First-principles data

1. t-Hf$_{0.5}$Zr$_{0.5}$O$_{2}$ (100) slab in vacuum (P42/nmc, 8 cation layers), Miller indices referred to a 3.6 × 3.6 × 5.2 Å cell, alternating Hf and Zr planes, 3 O replaced by NH per 37 Å² cell on each surface: PBEsol on r²SCAN+rVV10 geometries (remark: not checked against measurements) energy of the parent bulk crystal relative to the bulk monoclinic (P21/c) phase 106.7 meV per cation
2. freestanding (001)-oriented ZrO$_{2}$ thin film 8 cation layers thick, cut from the ferroelectric orthorhombic Pca2_1 phase, polar axis: c, cell area: 27 Å², H$_{2}$O uptake: 2 per face per cell, face labels: as-cut polarization: r²SCAN on r²SCAN+rVV10 geometries (remark: not checked against measurements) energy of the parent bulk crystal relative to the bulk monoclinic (P21/c) phase 50.0 meV per cation
3. a free-standing (111) film of 5 cation layers cut from rhombohedral (R3) HfO2, indexed on a 5.1 × 5.1 × 5.1 Å cell, bare, faces named by its polarization as cut: r²SCAN+rVV10 (remark: not checked against measurements) energy of the parent bulk crystal relative to the bulk monoclinic (P21/c) phase 189.1 meV per cation